DFT results

CdB₂I₈ (P3̄m1), lattice fixed to that of ZnB₂I₈; PBE+D3(BJ); mean NN distance: 2.304 Å; Cd-site bond length averaged over the 6 nearest neighbours: 3.015 Å
In₃GaO₆ (R3), +1.2% shear, axes [0001] and [112̄0]; DFT (PBE); mean NN distance: 2.076 Å; shortest center-to-vertex distance in the In coordination polyhedron: 2.129 Å; longest In bond length in the first coordination shell: 2.320 Å
PbSi₄C₄Sn (P3m1), lattice fixed to that of GeSi₄C₄Sn; DFT (PBE); mean NN distance: 1.945 Å; Pb-site bond length averaged over the 4 nearest neighbours: 2.669 Å
tetragonal lead titanate, -3.6% (110) biaxial strain, out-of-plane dimension fixed; DFT (PBE); mean NN distance: 1.982 Å; shortest center-to-vertex distance in the Ti coordination polyhedron: 1.762 Å; longest Ti bond length in the first coordination shell: 1.762 Å
Sn2Ge3Si3 (Cm), +2% uniaxial strain along [100], other dimensions held; DFT (PBEsol); mean NN distance: 2.460 Å; shortest center-to-vertex distance in the Ge coordination polyhedron: 2.423 Å; longest Ge bond length in the first coordination shell: 2.639 Å
Ni2AsCl (P4mm), on the lattice of Cu2AsCl; rev-vdW-DF2; mean NN distance: 2.367 Å; Ni-site bond length averaged over the 8 nearest neighbours: 2.451 Å
HfSi₂N₄ (P2₁/m), lattice fixed to that of GeSi₂N₄; DFT (PBEsol); mean NN distance: 1.747 Å; Hf-site bond length averaged over the 4 nearest neighbours: 1.990 Å
ScSi₂TaO₈ (I4̄m2), [001] axis strained by +2%, remaining dimensions unchanged; DFT (PBE); mean NN distance: 1.731 Å; shortest center-to-vertex distance in the Si coordination polyhedron: 1.658 Å; longest Si bond length in the first coordination shell: 1.658 Å
Y3AlN4 (R-3m), on the lattice of Y3ScN4; DFT (PBE); mean NN distance: 2.387 Å; Al-site bond length averaged over the 6 nearest neighbours: 2.283 Å
FeB-type YNi (Pnma), +2.25% shear, axes [010] and [001]; DFT (PBE); mean NN distance: 2.690 Å; shortest center-to-vertex distance in the Y coordination polyhedron: 2.878 Å; longest Y bond length in the first coordination shell: 2.983 Å
GaBAs2 (R3m), on the lattice of GaBP2; DFT (PBE); mean NN distance: 2.103 Å; mean distance between the As site and its first-shell neighbors: 2.143 Å
Ag2GeO3 (Cmc21), on the lattice of Na2GeO3; DFT (PBEsol); mean NN distance: 1.894 Å; Ag-site bond length averaged over the 5 nearest neighbours: 2.448 Å
cubic perovskite barium zirconate, lattice fixed to that of SrZrO₃; DFT (PBEsol); mean NN distance: 2.236 Å; Ba-site bond length averaged over the 12 nearest neighbours: 2.921 Å
AgBiO₃ (silver bismuthate) (R3̄), -2.4% (0001) biaxial strain, out-of-plane dimension fixed; DFT (PBEsol); mean NN distance: 2.139 Å; shortest center-to-vertex distance in the Bi coordination polyhedron: 2.111 Å; longest Bi bond length in the first coordination shell: 2.180 Å
FeCoNiAl (P4mm), +4.5% shear, axes [100] and [001]; DFT (PBEsol); mean NN distance: 2.394 Å; shortest center-to-vertex distance in the Ni coordination polyhedron: 2.418 Å; longest Ni bond length in the first coordination shell: 2.867 Å
Ga₃AlSb₄ (Amm2), [010] axis strained by +2%, remaining dimensions unchanged; DFT-LDA; mean NN distance: 2.641 Å; shortest center-to-vertex distance in the Ga coordination polyhedron: 2.637 Å; longest Ga bond length in the first coordination shell: 2.658 Å
TiMoTe₄, isolated sheet, lattice fixed to that of WMoTe₄; DFT (PBEsol); mean NN distance: 2.716 Å; thickness between the outermost atoms: 3.775 Å; Ti-site bond length averaged over the 6 nearest neighbours: 2.746 Å
FeCoPdNi (Pmmm), [010] axis strained by +3%, remaining dimensions unchanged; DFT (PBEsol); mean NN distance: 2.566 Å; shortest center-to-vertex distance in the Pd coordination polyhedron: 2.566 Å; longest Pd bond length in the first coordination shell: 2.611 Å
HfTiO₄ (hafnium titanate) (P2₁), -2.25% (001) biaxial strain, out-of-plane dimension fixed; DFT (PBEsol); mean NN distance: 1.964 Å; shortest center-to-vertex distance in the Hf coordination polyhedron: 1.992 Å; longest Hf bond length in the first coordination shell: 2.175 Å
TiNbO₄ (Cmmm), lattice fixed to that of TiVO₄; DFT (PBEsol); mean NN distance: 1.909 Å; Nb-site bond length averaged over the 6 nearest neighbours: 1.970 Å
defect chalcopyrite cadmium gallium selenide, +4.5% (001) biaxial strain, out-of-plane dimension fixed; r2SCAN meta-GGA; mean NN distance: 2.485 Å; shortest center-to-vertex distance in the Ga coordination polyhedron: 2.443 Å; longest Ga bond length in the first coordination shell: 2.457 Å
CuPbF₆ (P1̄), +1.5% shear, axes [001] and [100]; DFT (PBEsol); mean NN distance: 1.972 Å; shortest center-to-vertex distance in the F coordination polyhedron: 1.922 Å; longest F bond length in the first coordination shell: 2.126 Å
Ir2CoNiSi4 (Pm), +5.4% shear strain between [001] and [010]; DFT (PBE); mean NN distance: 2.340 Å; shortest center-to-vertex distance in the Si coordination polyhedron: 2.292 Å; longest Si bond length in the first coordination shell: 2.841 Å
4H-silicon carbide, [11̄00] axis strained by +2.4%, remaining dimensions unchanged; DFT (PBEsol); mean NN distance: 1.900 Å; shortest center-to-vertex distance in the C coordination polyhedron: 1.898 Å; longest C bond length in the first coordination shell: 1.918 Å
YSc₄N₅ (R3̄m), [0001] axis strained by +1%, remaining dimensions unchanged; DFT (PBEsol); mean NN distance: 2.274 Å; shortest center-to-vertex distance in the Y coordination polyhedron: 2.363 Å; longest Y bond length in the first coordination shell: 2.363 Å
Li₈SrCaB₄O₁₂ (P2/m), +4.5% shear, axes [001] and [010]; DFT (PBE); mean NN distance: 1.652 Å; shortest center-to-vertex distance in the O coordination polyhedron: 1.388 Å; longest O bond length in the first coordination shell: 1.406 Å
Ta₄NbN₅ (Amm2), -3% (001) biaxial strain, out-of-plane dimension fixed; DFT (PBEsol); mean NN distance: 2.163 Å; shortest center-to-vertex distance in the Nb coordination polyhedron: 2.167 Å; longest Nb bond length in the first coordination shell: 2.197 Å
CuBiOTe (P4/nmm), +2% (100) biaxial strain, out-of-plane dimension fixed; r2SCAN meta-GGA; mean NN distance: 2.510 Å; shortest center-to-vertex distance in the Te coordination polyhedron: 2.663 Å; longest Te bond length in the first coordination shell: 2.677 Å
Pt₂AuAg (P2/m), +5.4% shear, axes [010] and [001]; DFT (PBEsol); mean NN distance: 2.768 Å; shortest center-to-vertex distance in the Au coordination polyhedron: 2.768 Å; longest Au bond length in the first coordination shell: 2.907 Å
MnSSe, isolated sheet; DFT (PBE); mean NN distance: 2.379 Å; thickness between the outermost atoms: 2.758 Å; cell parameter a: 3.402 Å; Mn-site bond length averaged over the 6 nearest neighbours: 2.402 Å
HfN (hafnium nitride) (Fm3̄m), lattice fixed to that of TiN; DFT (PBE); mean NN distance: 2.125 Å; Hf-site bond length averaged over the 6 nearest neighbours: 2.125 Å
Ga₃Al₃AsP₅ (P1), +1.5% shear, axes [100] and [001]; DFT (PBE); mean NN distance: 2.387 Å; shortest center-to-vertex distance in the P coordination polyhedron: 2.373 Å; longest P bond length in the first coordination shell: 2.410 Å